Computed values

crystal	symmetry	case	method	remark	result
PtCu2	No. 141	(001) surface, d_slab = 11.1 Å	DFT (PBEsol)	-	work function 5.38 eV
HfSn4SSe9	No. 8	atomically thin sheet, number of layers: 1	EV93	doubtful	electron affinity 4.90 eV
ScRu2P2	No. 139	(100) surface, d_slab = 6.0 Å	DFT-LDA	-	density of states within about 0.2 eV of the Fermi level 0.668 states/eV per atom
MoNi2Si2	No. 127	antimony-for-silicon substitution (Sb_Si), 1 out of 12	DFT (PBEsol)	-	density of states within about 0.4 eV of the Fermi level 0.314 states/eV per atom
SrBiO3	No. 146	nitrogen-for-oxygen substitution (N_O) (site 1 of 2), x_N = 4.17%	hybrid DFT (HSE06)	doubtful	computed widest gap near the Fermi level 1.316 eV
YNiGa	No. 62	-	DFT (r2SCAN)	-	lattice constant a 6.913 Å; lattice constant b 4.294 Å; lattice constant c 7.205 Å; density 6.749 g/cm³; mean distance to the nearest neighbour 2.602 Å; shortest distance between two atoms 2.481 Å
silica	No. 72	beryllium-for-silicon substitution (Be_Si) (site 2 of 2), 1 out of 12	M05-2X	-	computed gap between filled and empty levels 4.849 eV; net spin moment of the cell 2 μB; largest spin moment on one atom 0.729 μB
CePtBi	No. 216	(110) surface, d_slab = 9.6 Å	PET-OMat-S (machine-learned potential)	-	surface energy 0.73 J/m²
Sb2ScAlO6	No. 160	-	DFT (r2SCAN)	-	shear modulus (Hill average) 44.64 GPa; Young's modulus (Hill average) 116.8 GPa; elastic constant C11 217.3 GPa; elastic constant C12 100.8 GPa; elastic constant C13 38.64 GPa; elastic constant C33 154.9 GPa
CoNiCu3Al5	No. 99	(110) surface, d_slab = 6.2 Å	HSEsol	doubtful	density of states within about 0.2 eV of the Fermi level 0.202 states/eV per atom; spin polarisation near the Fermi level -14.37 %
Sr2ZnO3	Immm	neutral O vacancy (next to 2 Zn), 30-atom cell	hybrid DFT (HSE06)	-	mean outward shift of the defect site's first shell of neighbours -0.100 Å; largest shift of a host atom 0.104 Å
Ag2PbSnCl6	R3	neutral Ag-on-Cl antisite (site 2 of 2), 30-atom cell	r²SCAN+rVV10	-	computed widest gap near the Fermi level 1.709 eV; computed gap between filled and empty levels 1.709 eV
Ni2BiS	No. 51	-	r²SCAN+rVV10	-	energy of formation -0.28 eV per atom
Cu2GeSSe2	Imm2	(100) surface, 11.7 Å film	BLYP	-	density of states within about 0.2 eV of the Fermi level 0.444 states/eV per atom
CaBi2ZrO6	No. 146	cadmium-for-bismuth substitution (Cd_Bi) (site 2 of 2), 1 out of 8	hybrid DFT (HSE06)	-	computed widest gap near the Fermi level 3.831 eV; computed gap between filled and empty levels 0.000 eV; net spin moment of the cell 1 μB; largest spin moment on one atom 0.089 μB
ThIrSi3	No. 107	(100) surface, d_slab = 6.4 Å	hybrid DFT (HSE06)	-	work function 4.17 eV
AuAsO4	No. 82	(100) surface, d_slab = 9.0 Å	HSEsol+SOC	-	ionization potential 9.05 eV
W2Mo2GeSi7	No. 8	neutral missing tungsten atom (v_W) (next to 2 Ge and 8 Si), pure-element reservoirs, 36-atom supercell	DFT (PBEsol)	-	defect formation energy 2.94 eV
RaSrBr4	No. 166	neutral missing strontium atom (v_Sr), 24-atom supercell	TASK	-	net spin moment of the cell 2 μB; largest spin moment on one atom 0.164 μB
Cs3CdCl5	I4/mcm	neutral Cs vacancy (10-fold site), 36-atom cell	DFT (r2SCAN)	-	largest spin moment on one atom 0.220 μB
SrRh4Si3	P4/mmm	neutral Sr interstitial, 32-atom cell, from the pure elements	DFT-LDA	doubtful: it includes the strain energy of another functional's geometry	defect formation energy 3.69 eV
LaScGa6	No. 123	tin-for-gallium substitution (Sn_Ga) (next to 8 Ga and 4 La), 1 out of 24	PET-OMat-S (machine-learned potential)	-	substitution energy 0.05 eV
BaSrSnTe3	No. 5	-	hybrid DFT (HSE06)	-	energy of mixing from Ba2SnTe3 and Sr2SnTe3 in the C2/c structure 10.34 meV/atom
Co2Ni3PtSi6	Pm	-	DFT (r2SCAN)	-	density of states within about 0.4 eV of the Fermi level 0.255 states/eV per atom; energy of mixing from CoNi2Si3 and CoPt2Si3 in the P21/m structure 13.96 meV/atom